Calculated properties

Crystal	Symmetry	Theory	Cell volume per atom [A^3/atom]
GdPdGe	#189	PBEsol	19.2
Al4PAs3	#38	r²SCAN+D4	22.0